Computed values

When CSb$_6$Ti$_{10}$ [No. 162] is calculated with DFT (r2SCAN), the volume is 17.6 Å³/atom.
When ClF$_3$ [No. 62] is calculated with hybrid DFT (HSE06), the calculated least direct gap is 4.90 eV and the calculated band gap with spin-orbit coupling is 4.87 eV.
We ran DFT (r2SCAN) on CoMg$_{14}$Sb [No. 187] and found that its energy of formation is 0.03 eV/atom.
We ran DFT (r2SCAN) on Ca$_3$PdSr [No. 38] and found that its width of hyperbolic range is 0.00 eV and its mean interband ε2 from 800 to 2500 nm is 31.
When MgMnN$_2$ [No. 166] is calculated with hybrid DFT (HSE06), the calculated least direct gap is 1.98 eV.
We ran hybrid DFT (HSE06) on AgBr$_6$InNa$_2$ [No. 146] and found that its calculated least direct gap is 2.62 eV and its calculated band gap with spin-orbit coupling is 2.58 eV.
When La2C2Se [C2/c] is calculated with DFT (r2SCAN), the unscreened plasma energy of free electrons is 1.85 eV, the least unscreened plasma energy over polarisations is 0.84 eV, the lowest plasmon is 2.31 eV, the width of clear window above plasmon is 0.00 eV, the plasmonic quality −ε1/ε2 at 633 nm is 0.27 and the sunlight absorbed by an opaque piece is 54 %.
When Sr2Cr(CO3)F5 [P21/c] is calculated with hybrid DFT (HSE06), the calculated least direct gap is 5.86 eV.